Ti2ZnSi (P4/mmm, No. 123) by GGA-PBEsol => lowest optical phonon at the zone centre (negative if imaginary) 137.6 cm⁻¹, resistivity from phonons at 300 K (in the basal plane) 13.10 μΩ cm, resistivity from phonons at 300 K (along c) 51.69 μΩ cm, electron-phonon coupling constant λ 0.328, electrons' mean free path at 300 K 6.122 nm
rubidium tetrachlorozincate (I4/mmm, No. 139) by r²SCAN => lowest optical phonon at the zone centre (negative if imaginary) 57.64 cm⁻¹
Nb5Ni (Cmmm, No. 65) by HSE => lowest optical phonon at the zone centre (negative if imaginary) 76.62 cm⁻¹
ordered Si0.5Ge0.1Sn0.4 (R3m, No. 160), at 2 GPa by r²SCAN => lowest optical phonon at the zone centre (negative if imaginary) 39.82 cm⁻¹
BaScAu2Ga2 (P-3m1, No. 164) by PET-OMAD-S (machine-learned potential) => lowest optical phonon at the zone centre (negative if imaginary) 59.02 cm⁻¹
InGa2Al2As5 (I-4m2) by GFN1-xTB (tight binding) => lowest optical phonon at the zone centre (negative if imaginary) 28.09 cm⁻¹
tetragonal SRO (I4/mcm, No. 140) by GGA-PBEsol => lowest optical phonon at the zone centre (negative if imaginary) -69.59 cm⁻¹
boron tribromide (P6_3/m, No. 176) by HSE06+D3 => lowest optical phonon at the zone centre (negative if imaginary) 20.14 cm⁻¹
BeMgSn2P4 (I-42m, No. 121), on the lattice of BeMgSn2As4 by PET-OMat-S+D3(BJ) (machine-learned potential) => lowest optical phonon at the zone centre (negative if imaginary) 92.93 cm⁻¹
Mg2In2S2Se3 (P-3m1, No. 164) by HSE06+D3 => lowest optical phonon at the zone centre (negative if imaginary) 25.63 cm⁻¹
NiNbVO6 (P1, No. 1) by GGA-PBEsol => lowest optical phonon at the zone centre (negative if imaginary) 104.3 cm⁻¹
V3B4 (Immm, No. 71), +2% uniaxial strain along [100], other dimensions held by PET-OMat-S (machine-learned potential) => lowest optical phonon at the zone centre (negative if imaginary) 235.8 cm⁻¹
Pd2Cu3In3 (P-62m, No. 189) by r²SCAN => lowest optical phonon at the zone centre (negative if imaginary) 54.05 cm⁻¹
ordered CaTe0.2Se0.8 (Immm, No. 71), at 1.5 GPa by r²SCAN => lowest optical phonon at the zone centre (negative if imaginary) 70.06 cm⁻¹, mean electronic relative permittivity 5.338, long-wavelength refractive index (mean over directions) 2.310
Al3PAs2 (I-4m2, No. 119), at 2 GPa by GGA-PBEsol => lowest optical phonon at the zone centre (negative if imaginary) 85.06 cm⁻¹, mean lattice thermal conductivity at 300 K 44.44 W/(m K), lattice thermal conductivity across the c axis at 300 K 47.89 W/(m K), mean lattice thermal conductivity at 300 K with a single isotope of each element 44.44 W/(m K)
TaPSe (Immm, No. 71) by r²SCAN => lowest optical phonon at the zone centre (negative if imaginary) 108.6 cm⁻¹
D1a WNi4, +2% uniaxial strain along [100] by CHGNet 0.3.0 (machine-learned potential) => lowest optical phonon at the zone centre (negative if imaginary) 111.4 cm⁻¹
Ga4N2PAs (R3m, No. 160), on the lattice of Al4N2PAs by GGA-PBEsol => lowest optical phonon at the zone centre (negative if imaginary) 49.96 cm⁻¹
NaGeSb (P6_3mc, No. 186), +2% biaxial strain in the (0001) plane by GGA-PBEsol => lowest optical phonon at the zone centre (negative if imaginary) 33.31 cm⁻¹
ordered Mg0.4Cd0.6Se0.6Te0.4 (R3m, No. 160), -1.2% uniaxial strain along [0001] by GGA-PBEsol => lowest optical phonon at the zone centre (negative if imaginary) 21.71 cm⁻¹
Ga2AlN2P (P3m1) by GGA-PBEsol => lowest optical phonon at the zone centre (negative if imaginary) 86.72 cm⁻¹
WPd4 (I4/m) by MACE-MPA-0 (machine-learned potential) => lowest optical phonon at the zone centre (negative if imaginary) 95.08 cm⁻¹
CsLiPtF6 (P312, No. 149) by SOGGA => lowest optical phonon at the zone centre (negative if imaginary) 46.87 cm⁻¹
CdInAlTe4 (I-4, No. 82) by HSE => lowest optical phonon at the zone centre (negative if imaginary) 50.08 cm⁻¹